Simulation summary

Q: What does r2SCAN meta-GGA give for a (10-10)-oriented hexagonal Zr3IrRh2Zn3 surface in P-62m, No. 189 (18.8 Å thin film)?
A: The DOS within ~0.2 eV of EF is 0.711 states/eV per atom.

Task: estimate the optB88-vdW result for trigonal ZrMoSeTe3 in P3m1, No. 156.
Answer: DOS within ~0.4 eV of EF 0.412 states/eV per atom

Task: estimate the vdW-DF2 result for a (010)-oriented orthorhombic Ag7Zn2Ga2 surface in Imm2, No. 44 (5.9 Å thin film).
Answer: E_vac − EF 4.57 eV

Q: What does HSE06 hybrid DFT give for La4PSe3 in I4/mmm?
A: The volume per atom is 27.9 A^3/atom.

Task: estimate the HSE06 hybrid DFT result for the (101) surface of WPt5Zn4 in P4/mmm (5.5 Å film).
Answer: computed energy gap 0.00 eV

Q: What does HSE06 hybrid DFT give for tetragonal Cs2GeClBr5 in I4mm, No. 107?
A: The computed largest energy gap near the Fermi level is 2.686 eV and the computed occupied-unoccupied gap is 2.086 eV.

Task: estimate the HSE06 hybrid DFT result for a neutral vacant cobalt site (next to 6 Co and 6 Ni) in trigonal Co7Ni2 in P-31m, No. 162 (supercell size: 27 atoms) (remark: doubtful: the cells may be in different spin or electronic states, so their differences needn't come from the stated change).
Answer: DOS within ~0.4 eV of EF 0.310 states/eV per atom, degree of spin polarisation around EF -46.14 %, total magnetic moment per cell 43.85 μ_B and maximum local spin moment 2.121 μ_B

Q: What does GGA-PBEsol give for rhombohedral CsKIn2F6 in R3, No. 146?
A: The volume per atom is 19.4 A^3/atom.

Q: What does AM05 give for yttrium substituting for chromium in hexagonal CrSi2 (substituted fraction x = 1/9) (remark: doubtful: it includes the strain energy of another functional's geometry)?
A: The energy of substitution is 3.49 eV.

Q: What does r2SCAN meta-GGA give for a neutral Al vacancy (site 2 of 3) in Ni6GaAl5 in Cmmm (36-atom cell)?
A: The average nearest-neighbor outward relaxation at the defect site is -0.011 Å and the max. displacement of host atoms is 0.054 Å.

Q: What does GGA-PBEsol give for a neutral Se interstitial in Sr3SeF3 in R-3 (28-atom cell, from the pure elements)?
A: The energy of formation is -4.51 eV.

Q: What does HSE06 hybrid DFT give for a slab model of the (110) surface of Au3Sn2Sb (slab thickness of about 13 Å, indexed in the ordered cell, Sn atoms nearest the surface replaced with Si)?
A: The E_vac − EF is 4.89 eV.

Q: What does r2SCAN meta-GGA give for triclinic MoW5Fe2S8 in P1, No. 1?
A: The volume per atom is 17.0 A^3/atom.

Q: What does HSE06 hybrid DFT give for a (001)-oriented orthorhombic RuNiSi surface in Pnma, No. 62 (10.4 Å thin film)?
A: The E_vac − EF is 4.77 eV.

Task: estimate the HSE06+D3(BJ) result for a neutral Ta vacancy (4-fold site) in Ta2W2S7Te in P1 (24-atom cell).
Answer: DOS within ~0.4 eV of EF 0.271 states/eV per atom

Q: What does rVV10 give for the neutral oxygen interstitial in trigonal Hf3V2Se9Te in P3m1, No. 156 (supercell size: 45 atoms)?
A: The maximum local spin moment is 1.345 μ_B.

Task: estimate the r2SCAN meta-GGA result for Au substituting for Cu in Y2ScNiCu2Al3 in Amm2 (1 in 8).
Answer: a 3.689 Å, cell parameter along the b axis 12.43 Å, lattice constant c 7.100 Å, ⟨dNN⟩ (dopant site, 9-fold coordination) 2.862 Å and relative change in mean atomic volume 0.599 %

Q: What does DFT-LDA give for tetragonal MgTaPt2 in P4/mmm, No. 123?
A: The DOS within ~0.2 eV of EF is 0.377 states/eV per atom and the mean Fermi speed is 6.301 10⁵ m/s.

Q: What does MS-B86bl give for a (10-10)-oriented hexagonal Hf2Fe3Sn surface in P6_3/mmc, No. 194 (8.8 Å thin film)?
A: The E_vac − EF is 3.84 eV.

Q: What does r²SCAN+rVV10 give for the neutral copper interstitial in orthorhombic Si4C in Imm2, No. 44 (supercell size: 30 atoms)?
A: The DOS within ~0.4 eV of EF is 0.115 states/eV per atom.

Task: estimate the GGA-PBEsol result for a slab model of the (001) surface of GeTe2 (thickness of about 12 Å, with substitution of the outermost Te by S).
Answer: EA 4.81 eV

Q: What does HSE06 hybrid DFT give for a neutral Sb-on-Se antisite (site 1 of 2) in La4SnSbSe2 in P2/m (32-atom cell, from the pure elements) (remark: doubtful: it includes the strain energy of another functional's geometry)?
A: The energy of formation is 1.51 eV.

Task: estimate the HSE06 hybrid DFT result for a (001)-oriented orthorhombic Ir5Rh4 surface in Immm, No. 71 (22.8 Å thin film).
Answer: E_vac − EF 5.61 eV

Task: estimate the DFT-LDA result for gallium substituting for germanium (site 5 of 5) in triclinic Ge5Si in P-1, No. 2 (substituted fraction x = 1/20).
Answer: energy of substitution 0.16 eV

Q: What does r²SCAN+D3(BJ)-ATM give for the (010) surface of Rb2TiF5 in Immm (15.8 Å film)?
A: The DOS within ~0.2 eV of EF is 0.131 states/eV per atom, the degree of spin polarisation around EF is 100 % and the maximum local spin moment is 0.865 μ_B.

Task: estimate the DFT-LDA result for a neutral vacant titanium site (site 4 of 4) in triclinic Ti3Te5 in P-1, No. 2 (supercell size: 32 atoms).
Answer: DOS within ~0.4 eV of EF 0.690 states/eV per atom

Task: estimate the GLLB-SC result for a (110)-oriented orthorhombic HgZnSSe surface in P222_1, No. 17 (16.3 Å thin film).
Answer: computed energy gap 1.73 eV

Q: What does r2SCAN meta-GGA give for a neutral vacant selenium site (site 3 of 3) in rhombohedral Ca4MgSe5 in R-3m, No. 166 (relative to the pure elements, supercell of 40 atoms)?
A: The energy of formation is 4.88 eV.

Q: What does GGA-PBEsol give for tetragonal Ca2CuAgTe2F2 in P-4m2, No. 115?
A: The effective mass of electrons is 0.22 mₑ.

Task: estimate the GGA-PBEsol result for the (110) surface of BaAg3Sb2 in C2/m (13.2 Å film).
Answer: DOS within ~0.2 eV of EF 0.226 states/eV per atom

Task: estimate the PET-OMAD-S (machine-learned potential) result for a (110)-oriented D4 AgSbTe2 surface (15.0 Å thin film).
Answer: surface energy γ 0.26 J m⁻²

Task: estimate the HISS result for a (110)-oriented tetragonal Ag4Al surface in I4/m, No. 87 (9.0 Å thin film) (remark: doubtful).
Answer: E_vac − EF 3.97 eV